Relaxed structures from a DFT study of interstitial O near the interface of amorphous Al2O3 on amorphous SiO2

They can include metastable forms and reference structures, such as a clean host or a free molecule. Learned potentials proposed many of the starting structures, and made any amorphous part.

A periodic cell (Al52O149Si35, charge +2), relaxed in HSE06:
236
Lattice="11 0 0 0 11 0 0 0 24.3453" pbc="T T T"
Al 5.331 1.031 0.083
Al 2.465 2.924 0.128
Al 2.39 8.435 0.054
O 2.87 6.372 0.204
Si 7.103 7.45 0.251
O 4.182 8.762 0.325
O 1.005 1.968 0.361
Si 8.87 5.195 0.422
O 4.039 2.172 0.482
Al 5.969 4.845 0.567
O 2.356 10.323 0.606
Al 0.852 0.229 0.766
Al 10.482 2.827 0.839
O 7.622 4.383 1.138
O 9.413 1.559 1.206
O 6.045 6.567 1.176
Al 9.83 7.805 1.232
O 8.07 8.337 1.254
Al 3.82 10.055 1.592
O 5.133 0.231 1.706
O 9.517 6.08 1.653
O 1.874 8.02 1.705
O 2.603 3.684 1.773
Al 2.377 6.339 1.929
O 5.408 4.111 2.052
Al 4.148 2.941 2.151
O 10.878 3.554 2.412
O 0.609 10.873 2.518
Al 8.485 1.269 2.59
O 10.518 8.538 2.612
Al 7.396 9.103 2.84
O 7.47 10.847 2.797
O 1.156 5.541 2.912
Al 5.414 6.789 2.912
Al 1.262 9.204 2.88
Al 7.082 4.118 2.968
Al 10.316 5.176 2.959
O 5.795 8.466 2.975
O 7.072 2.291 3.103
Al 5.904 0.876 3.25
Al 1.496 3.69 3.192
O 3.67 6.431 3.191
O 3.069 9.894 3.171
O 4.384 2 3.616
O 8.725 4.448 3.674
Al 0.297 0.859 3.935
O 1.604 2.016 3.929
O 6.341 5.604 3.921
O 9.579 1.351 3.986
O 8.387 8.385 4.086
O 10.157 6.264 4.332
Al 10.193 8.015 4.334
O 2.723 4.079 4.443
O 0.976 8.549 4.521
Al 3.856 10.289 4.681
O 5.534 10.851 4.677
Al 3.035 5.754 4.789
Al 3.138 2.338 4.982
Al 9.111 5.179 5.349
Al 9.391 2.327 5.442
O 10.833 3.324 5.409
O 0.228 10.883 5.465
O 2.971 0.533 5.588
O 3.562 8.805 5.612
O 4.404 5.699 5.831
Al 6.212 5.938 5.758
Al 7.879 8.206 5.795
O 7.99 6.378 5.993
Al 1.881 8.327 5.972
O 8.384 3.633 6.054
O 1.998 6.585 6.125
O 7.975 10.025 6.105
Al 6.506 0.018 6.211
O 6.101 7.725 6.154
O 9.834 8.328 6.186
Al 9.691 10.399 6.463
Al 1.587 0.138 6.589
O 6.606 1.662 6.57
O 3.523 2.952 6.675
O 10.288 5.463 6.711
O 9.498 1.209 6.766
Al 4.732 8.53 6.885
Al 10.973 3.904 7.043
O 6.103 4.577 6.997
Al 7.112 3.162 7.161
Al 4.347 4.523 7.27
O 5.604 9.997 7.262
O 1.688 9.503 7.352
Al 9.828 6.916 7.615
O 1.259 1.451 7.692
O 1.546 4.218 7.672
Al 1.848 5.93 7.839
Al 2.522 2.787 8.244
O 10.12 10.461 8.2
O 3.545 5.837 8.333
Al 10.517 1.291 8.356
O 10.119 3.092 8.377
O 0.466 6.936 8.454
O 8.773 8.107 8.521
O 3.995 8.731 8.511
O 8.73 5.683 8.726
O 7.354 3.29 8.953
O 4.261 3.58 8.96
Al 2.432 9.363 9.018
Al 5.708 9.585 9.002
Al 8.937 9.692 9.247
Al 8.971 4.037 9.344
O 7.32 10.35 9.349
Al 7.749 6.981 9.394
O 6.215 7.879 9.588
O 5.058 0.087 9.726
Al 5.827 3.612 9.848
O 1.934 2.694 9.926
O 2.428 10.838 9.961
Al 3.721 5.302 10.132
O 10.838 1.012 10.184
O 1.756 5.423 10.152
Al 0.672 6.854 10.241
O 1.889 8.181 10.305
O 5.607 5.257 10.384
Al 6.663 0.606 10.539
Al 1.588 1.211 10.819
O 8.293 1.193 10.918
O 9.751 4.145 10.887
O 9.525 9.854 10.856
O 5.923 2.368 11.113
O 7.774 6.716 11.121
O 3.99 6.836 11.105
Al 4.022 10.803 11.114
Si 9.658 0.404 11.218
Al 5.846 6.936 11.185
O 10.308 7.241 11.177
Al 1.532 3.918 11.251
Si 2.931 7.954 11.616
O 3.325 4.116 11.67
O 3.691 9.29 11.86
O 5.798 10.885 11.958
O 3.06 0.937 12.071
Si 9.039 7.056 12.139
O 0.941 2.373 12.177
O 7.578 3.946 12.253
Si 9.152 4.274 12.384
O 0.912 4.988 12.528
Si 6.434 2.914 12.617
O 10.197 0.626 12.721
O 5.986 7.749 12.73
O 2.008 7.364 12.786
O 9.252 5.736 13.037
O 8.544 8.215 13.144
Si 10.793 2.017 13.309
O 5.304 3.817 13.335
Si 3.706 3.976 13.27
O 9.742 3.203 13.402
Si 6.071 0.201 13.523
O 6.848 1.641 13.526
Si 1.665 5.962 13.556
Si 3.217 1.062 13.707
Si 7.037 8.363 13.772
O 3.099 2.65 13.99
O 3.074 5.264 14.02
O 6.852 9.955 14.144
O 4.628 0.459 14.194
O 2.095 0.172 14.437
O 0.184 1.785 14.844
O 0.694 6.292 14.773
O 6.922 7.603 15.198
Si 1.039 0.637 15.575
O 0.127 10.444 16.119
Si 0.031 6.489 16.209
O 10.455 7.986 16.36
O 9.806 5.475 16.529
O 1.849 1.267 16.795
Si 6.692 7.663 16.779
O 7.642 0.756 17.075
O 5.307 6.96 17.191
Si 10.671 9.339 17.194
O 1.154 6.242 17.322
O 6.763 9.222 17.29
O 8.614 1.593 17.571
O 7.813 6.847 17.572
O 1.568 3.675 17.704
Si 8.868 5.689 17.832
O 3.156 8.162 17.861
O 9.288 9.797 17.9
Si 7.774 10.266 17.951
Si 1.822 2.152 18.119
O 8.118 4.266 18.097
Si 1.793 5.15 18.303
Si 4.147 6.947 18.291
O 3.359 5.53 18.372
O 0.722 9.11 18.389
Si 8.059 2.793 18.683
O 3.252 2.006 18.863
Si 2.231 8.968 18.908
O 6.59 2.276 19.082
O 9.736 6.208 19.096
O 2.818 10.439 19.104
O 0.717 1.558 19.174
O 7.285 10.763 19.408
O 1.037 5.179 19.739
O 4.68 7.215 19.814
Si 3.352 0.738 19.865
O 9.091 2.592 19.895
Si 6.385 0.97 20.047
O 4.879 0.492 20.213
O 2.328 8.148 20.307
Si 10.662 5.775 20.353
Si 0.798 1.357 20.792
Si 3.648 7.536 21.032
O 2.364 1.046 21.138
O 9.711 4.761 21.185
Si 9.701 3.178 21.297
O 10.825 0.224 21.378
O 6.809 1.406 21.505
O 0.236 2.707 21.481
O 0.066 6.84 21.452
O 3.329 6.237 21.925
O 4.324 8.642 21.999
O 9.938 8.975 22.121
O 8.785 2.685 22.52
Si 0.04 7.906 22.641
Si 10.032 10.502 22.599
O 8.551 0.089 22.839
Si 7.744 1.478 22.802
O 1.535 8.43 22.931
O 2.463 4.103 23.26
Si 3.404 5.397 23.296
Si 5.047 9.182 23.305
O 5.131 10.755 23.312
O 6.453 8.395 23.508
O 4.935 4.941 23.586
O 7.989 6.27 23.886
O 10.774 10.508 24.018
O 6.825 1.803 24.082
O 10.514 7.404 24.082
O 9.989 4.218 24.25

A periodic cell (Al104O297Si70, charge +1, net moment 1 μB), relaxed in HSE06:
471
Lattice="11 11 0 -11 11 0 0 0 24.3453" pbc="T T T"
Al 2.39 8.454 0.07
Al -5.639 12.014 0.13
Al 5.325 12.022 0.104
Al 2.383 19.418 0.054
Al 2.497 2.918 0.153
O 2.875 6.366 0.219
Al 2.48 13.936 0.152
O 2.879 17.351 0.212
Si -3.875 7.433 0.255
Si 7.116 7.441 0.274
O 4.186 8.763 0.321
O 1.032 1.959 0.364
Si -2.11 5.173 0.433
O -6.815 8.723 0.354
O 1.028 12.98 0.37
Si -2.121 16.177 0.43
O -6.922 13.172 0.505
O 4.05 13.173 0.508
O -8.621 10.301 0.601
O 2.365 10.327 0.617
Al -5.018 15.848 0.603
Al 5.983 15.831 0.591
Al -10.116 11.223 0.782
Al 0.852 11.242 0.761
Al -0.494 2.82 0.865
Al -0.505 13.825 0.856
O -3.364 4.368 1.136
O -4.93 6.554 1.179
O 6.049 6.571 1.193
O -2.911 8.329 1.249
O -1.552 12.532 1.196
O 9.408 12.565 1.183
O -3.369 15.376 1.154
Al -1.161 18.786 1.244
Al -1.156 7.776 1.254
O 8.082 8.324 1.273
Al -7.165 10.022 1.615
Al 3.825 10.043 1.616
O -1.45 17.059 1.648
O -1.458 6.054 1.659
O 1.89 8.032 1.719
O -5.865 11.207 1.735
O 5.142 11.212 1.711
O 1.86 19.004 1.7
O 2.631 3.687 1.777
O 2.629 14.722 1.772
Al 2.383 17.324 1.946
Al 2.383 6.345 1.95
O -5.576 15.12 2.084
O 5.427 15.111 2.075
Al -6.831 13.95 2.186
Al 4.156 13.959 2.184
O -0.085 3.547 2.413
O -0.09 14.56 2.404
O -10.374 10.874 2.523
O 0.605 10.879 2.51
O -0.478 8.54 2.615
Al -2.5 12.276 2.579
Al 8.502 12.28 2.587
O -0.483 19.544 2.612
Al -3.594 9.106 2.84
O -3.514 10.848 2.79
O 7.484 10.853 2.788
O 1.186 5.542 2.939
Al -5.567 6.785 2.923
Al 5.429 6.793 2.937
O -5.2 8.47 2.946
Al 7.401 9.11 2.851
Al 1.255 9.215 2.891
Al 1.257 20.194 2.888
Al -3.877 4.122 3.002
Al -0.681 5.153 2.998
O 5.793 8.48 2.962
Al -3.88 15.122 3.006
Al -0.688 16.16 2.996
O 1.184 16.546 2.955
O -3.923 13.282 3.095
O 7.077 13.284 3.098
Al 1.517 3.693 3.202
O 3.684 6.447 3.197
O -7.932 9.876 3.183
O 3.068 9.905 3.188
Al 1.508 14.698 3.202
O 3.687 17.442 3.189
Al -5.08 11.872 3.265
Al 5.918 11.876 3.256
O -6.59 12.994 3.636
O 4.404 12.993 3.626
O -2.248 4.395 3.685
O -2.251 15.4 3.687
Al 0.321 0.883 3.939
O 1.65 2.008 3.907
O -4.64 5.616 3.925
Al 0.311 11.89 3.927
O 1.647 13.01 3.895
O -4.642 16.622 3.934
O -1.409 12.367 3.976
O 9.599 12.361 3.976
O -2.614 8.39 4.085
O 8.383 8.401 4.096
O -0.831 6.269 4.332
Al -0.803 7.998 4.342
O -0.842 17.276 4.329
Al -0.808 19.003 4.342
O 2.763 4.078 4.437
O 2.763 15.075 4.433
O 0.978 8.561 4.523
O 0.978 19.551 4.524
Al -7.142 10.291 4.692
Al 3.862 10.3 4.697
O -5.458 10.838 4.682
O 5.544 10.85 4.681
Al 3.036 5.759 4.786
Al 3.035 16.758 4.787
Al -7.851 13.343 4.994
Al 3.145 13.345 4.99
Al -1.871 5.189 5.347
Al -1.876 16.195 5.346
Al -1.593 2.374 5.419
O -0.137 3.325 5.411
Al -1.596 13.379 5.417
O -0.134 14.324 5.409
O -10.756 10.895 5.462
O 0.239 10.902 5.454
O -7.44 8.808 5.622
O 3.56 8.812 5.618
O -8.016 11.536 5.603
O 2.982 11.543 5.604
O 4.406 5.717 5.83
Al -4.778 5.94 5.76
Al -3.111 8.215 5.797
Al 7.888 8.218 5.807
O 4.41 16.708 5.824
Al -4.781 16.944 5.767
O -3 6.389 6.007
Al 1.876 8.333 5.972
O -3.003 17.393 6.012
Al 1.876 19.328 5.976
O -2.627 3.648 6.062
O 1.995 6.593 6.119
O -3.028 10.04 6.102
O 7.97 10.042 6.115
O -2.631 14.653 6.059
O 2.002 17.589 6.13
O -4.894 7.73 6.152
O 6.104 7.734 6.162
O -1.169 8.345 6.183
Al -4.497 11.03 6.225
Al 6.502 11.035 6.228
O -1.166 19.351 6.185
Al -1.313 10.434 6.438
Al 9.689 10.428 6.444
Al -9.41 11.148 6.593
Al 1.584 11.151 6.588
O -4.439 12.668 6.598
O 6.564 12.67 6.61
O -0.705 5.48 6.729
O -1.51 12.237 6.74
O 9.496 12.234 6.741
O -7.48 13.964 6.687
O 3.525 13.965 6.685
O -0.705 16.482 6.723
Al -6.266 8.523 6.89
Al 4.728 8.526 6.891
Al -0.03 3.924 7.028
Al -0.024 14.929 7.023
O -4.908 15.591 7.018
O 6.102 15.594 7.016
Al -3.895 14.168 7.149
Al 7.111 14.17 7.159
Al 4.333 4.548 7.268
O -5.395 9.992 7.262
O 5.592 10.001 7.261
Al 4.344 15.545 7.269
O -9.31 9.511 7.355
O 1.684 9.513 7.35
Al -1.189 6.91 7.613
Al -1.185 17.909 7.615
O 1.264 1.453 7.705
O 1.538 4.23 7.681
O 1.262 12.456 7.701
O 1.544 15.231 7.679
Al 1.831 5.941 7.83
Al 1.843 16.94 7.849
Al 2.509 2.808 8.246
O -0.887 10.484 8.179
O 10.112 10.483 8.185
Al 2.513 13.807 8.239
Al -0.495 1.31 8.332
O 3.529 5.865 8.331
Al -0.497 12.314 8.327
O 3.548 16.864 8.332
O -0.878 3.106 8.377
O -0.877 14.11 8.369
O 0.462 6.961 8.455
O -2.237 8.116 8.52
O -7.001 8.742 8.52
O 3.988 8.743 8.519
O 0.461 17.956 8.462
O -2.241 19.118 8.512
O -2.29 16.699 8.742
O -2.281 5.696 8.754
Al -8.566 9.376 9.015
Al 2.42 9.37 9.013
Al -5.291 9.598 9.001
Al 5.701 9.598 8.997
O -3.647 14.298 8.95
O 7.357 14.296 8.961
O -6.757 14.614 8.975
O 4.261 14.612 8.977
Al -2.067 9.71 9.224
Al 8.928 9.707 9.224
Al -2.026 4.047 9.341
O -3.683 10.379 9.329
O 7.311 10.372 9.332
Al -2.029 15.051 9.328
Al -3.25 6.997 9.414
Al -3.258 17.999 9.4
O -4.777 7.906 9.621
O 6.21 7.901 9.601
O -5.948 11.106 9.714
O 5.047 11.092 9.734
Al -5.176 14.643 9.828
Al 5.832 14.631 9.848
O 1.926 2.715 9.938
O 1.938 13.715 9.929
O -8.576 10.849 9.967
O 2.416 10.842 9.967
Al 3.701 5.319 10.116
Al 3.727 16.319 10.116
O -0.176 1.024 10.175
O 1.744 5.437 10.173
Al 0.671 6.863 10.232
O -0.175 12.031 10.167
O 1.762 16.444 10.162
Al 0.678 17.867 10.241
O 1.882 8.197 10.308
O 1.897 19.198 10.303
O -5.397 16.281 10.384
O 5.621 16.272 10.404
Al -4.338 11.636 10.513
Al 6.659 11.613 10.531
O -1.475 9.865 10.831
O 9.52 9.856 10.832
Al -9.426 12.225 10.805
Al 1.571 12.23 10.799
O -1.249 4.137 10.896
O -2.714 12.214 10.92
O 8.281 12.199 10.933
O -1.248 15.164 10.878
O -3.221 6.729 11.143
O 3.983 6.853 11.105
Al -6.98 10.819 11.104
Al 4 10.798 11.108
O -5.086 13.405 11.102
O 5.919 13.375 11.117
O -3.226 17.746 11.13
O 4.008 17.852 11.109
Al -5.141 6.955 11.215
Al 5.837 6.951 11.186
O -0.684 7.231 11.188
Si -1.352 11.411 11.197
Si 9.646 11.401 11.2
O -0.68 18.252 11.189
Al 1.519 3.943 11.271
Al 1.535 14.946 11.261
Si 2.914 7.959 11.62
Si 2.94 18.966 11.607
O 3.316 4.137 11.685
O 3.336 15.129 11.676
O -7.305 9.307 11.859
O 3.662 9.301 11.887
O -5.205 10.923 11.94
O 5.805 10.871 11.956
Si -1.948 7.053 12.15
O -7.925 11.959 12.07
O 3.072 11.958 12.063
Si -1.954 18.068 12.139
O 0.939 2.348 12.186
O 0.939 13.365 12.17
O -3.428 14.99 12.241
O -3.416 3.94 12.277
Si -1.838 4.268 12.395
Si -1.846 15.29 12.373
O 0.9 4.926 12.605
Si 6.434 13.91 12.617
Si -4.574 13.958 12.597
O 0.925 15.944 12.588
O 5.975 7.75 12.745
O -0.811 11.624 12.706
O 10.181 11.607 12.712
O 1.989 7.348 12.778
O -4.985 7.758 12.776
O 2.019 18.362 12.768
O -1.744 16.747 13.04
O -1.75 5.73 13.052
O -2.418 8.221 13.157
O -2.456 19.224 13.156
Si -0.217 1.994 13.3
Si 3.697 4.007 13.278
Si -0.219 13.018 13.288
O -5.701 14.853 13.336
Si 3.71 14.991 13.271
O -1.265 3.182 13.415
O -1.281 14.195 13.381
O 5.309 14.807 13.35
Si -4.909 11.245 13.495
Si 6.064 11.191 13.514
O 6.843 12.631 13.534
O -4.152 12.69 13.509
Si 1.678 16.961 13.546
Si 1.64 5.953 13.565
Si -7.758 12.087 13.698
Si 3.219 12.078 13.693
Si -3.922 8.413 13.779
Si 7.033 8.357 13.773
O 3.067 5.286 14.048
O -7.893 13.668 14.003
O 3.101 13.662 13.994
O 3.1 16.284 14.03
O -4.093 10.018 14.093
O 6.833 9.948 14.173
O -6.348 11.485 14.19
O 4.625 11.463 14.193
O -8.865 11.186 14.446
O 2.097 11.188 14.429
O 0.152 1.726 14.845
O 0.683 6.349 14.788
O 0.168 12.79 14.829
O 0.741 17.375 14.772
O 6.936 7.576 15.197
O -4.008 7.756 15.26
Si -9.95 11.605 15.563
Si 1.06 11.682 15.572
O 0.189 21.353 16.077
Si 0.017 6.557 16.216
O 0.191 10.499 16.196
Si 0.045 17.468 16.194
O -0.533 8.06 16.404
O -1.109 16.363 16.441
O -0.625 18.931 16.407
O -1.243 5.575 16.546
O 1.91 12.371 16.737
Si 6.733 7.491 16.773
Si -4.202 7.975 16.834
O -9.213 12.24 16.825
O 5.313 6.872 17.192
O -4.008 9.554 17.238
O 7.598 11.807 17.157
Si -0.312 20.298 17.177
O 1.132 6.253 17.329
O -5.622 7.328 17.262
Si -0.288 9.397 17.267
O 1.175 17.286 17.317
O 6.861 9.04 17.375
O -3.21 17.531 17.481
O -3.169 7.036 17.644
O -2.78 12.157 17.594
O 8.545 12.594 17.601
O 1.546 3.677 17.673
O 1.698 14.746 17.727
Si -2.087 16.415 17.734
Si -2.161 5.832 17.854
O 3.209 8.128 17.862
O -7.859 8.301 17.909
O 9.326 9.879 17.864
O -2.713 14.926 17.916
Si 7.79 10.159 17.992
Si 1.797 2.162 18.122
O -2.942 4.385 18.105
O -1.6 9.881 18.056
Si -3.043 10.588 18.069
Si 1.892 13.204 18.093
Si 1.759 5.146 18.295
Si 4.163 6.891 18.303
Si -6.808 7.128 18.306
Si 1.878 16.238 18.3
O 3.438 16.68 18.308
O 3.331 5.503 18.389
O 0.792 9.09 18.417
O 0.674 20.079 18.42
Si -2.931 13.468 18.583
Si 8.003 13.936 18.732
O 3.316 13.003 18.843
Si 2.3 8.952 18.908
O -7.766 13.014 18.85
Si -8.826 9.006 18.983
O 2.907 10.425 19.04
O -1.254 17.02 18.993
O -1.267 6.278 19.122
O 0.778 12.578 19.114
O 6.575 13.311 19.097
O 0.693 1.628 19.208
O -8.339 10.498 19.246
O -4.434 13.283 19.188
O 7.262 10.766 19.375
O -3.721 10.77 19.543
O 0.992 5.155 19.725
O 1.123 16.255 19.739
O 4.716 7.156 19.819
Si 3.372 11.728 19.837
O -1.9 13.38 19.847
O -1.931 2.665 19.88
O -6.32 7.313 19.854
Si -7.678 11.793 19.914
Si -4.65 11.973 20.135
Si 6.389 11.982 20.057
O -6.166 11.47 20.224
O 4.894 11.5 20.228
O 2.399 8.154 20.314
Si -0.337 16.711 20.302
O 2.291 19.132 20.343
Si -0.346 5.808 20.369
Si 0.797 12.306 20.73
Si 0.795 1.445 20.829
Si 3.699 7.513 21.048
Si -7.374 7.553 21.073
O 2.365 12.005 21.089
O -1.261 15.647 21.082
O -1.347 4.824 21.184
O -0.156 11.127 21.249
O -8.633 12.2 21.185
Si -1.334 14.068 21.213
Si -1.337 3.246 21.314
O -0.144 0.286 21.407
O -0.065 17.822 21.405
O 0.194 2.785 21.499
O 0.127 6.829 21.476
O 6.855 12.378 21.498
O 0.208 13.614 21.46
O -4.327 12.393 21.628
O 3.36 6.227 21.944
O 3.361 17.221 21.929
O 4.398 8.626 21.987
O -6.727 8.661 22.052
O -1.049 8.941 22.132
O -1.022 20.019 22.075
O -2.271 2.738 22.506
Si -0.938 10.489 22.535
O -2.261 13.676 22.466
Si 10.078 10.522 22.616
Si 0.006 18.88 22.611
Si 0.078 7.906 22.663
O -2.417 11.087 22.761
Si -3.262 12.457 22.823
Si 7.756 12.486 22.825
O 1.577 8.432 22.925
O 8.601 11.124 22.861
O 1.522 19.335 22.929
O 2.49 4.09 23.271
Si 3.421 5.39 23.326
Si -5.953 9.164 23.347
Si 5.068 9.18 23.32
O 5.143 10.756 23.31
O 2.496 15.084 23.25
Si 3.426 16.385 23.31
O -5.863 10.734 23.366
O -4.55 8.363 23.506
O 6.478 8.405 23.535
O -6.047 15.94 23.613
O 4.96 15.934 23.596
O -2.971 6.266 23.891
O -0.158 10.564 23.924
O -3.019 17.253 23.899
O -0.555 18.415 24.049
O -0.176 21.493 24.022
O -0.429 7.414 24.111
O 6.812 12.8 24.078
O -0.996 4.197 24.245
O -4.111 12.735 24.163
O -1.024 15.189 24.235
